[HSE06] PdGa2S4 (Imma): calculated band gap = 0.56 eV
[r2SCAN] Y3Ir2 (P4/mbm): average volume per atom = 22.8 Å^3/atom
[PBE] Cs2PbSe2 (C2/c): formation enthalpy = -0.91 eV per atom
[r2SCAN] Ti3BeC (Pm-3m): mass density = 3.95 g/cc, E_hull (compound itself excluded from the hull) = 119 meV per atom, cohesive energy (E_coh) = 5.50 eV per atom, D(E_F) = 0.55 per eV per atom